When a F substitutional on O (3-fold site) in SrMgS2O8 (space group #148) (on 1 of 24 sublattice sites) is calculated with r2SCAN+D3(BJ)-ATM, the total spin magnetic moment of the cell is 1 μ_B and the max. atomic spin moment m_s is 0.161 μ_B.
We ran AM05 on a Mn substitutional on Fe in calcite-type ferric borate (on 1 of 8 sublattice sites) and found that its total spin magnetic moment of the cell is 1 μ_B and its max. atomic spin moment m_s is 3.796 μ_B.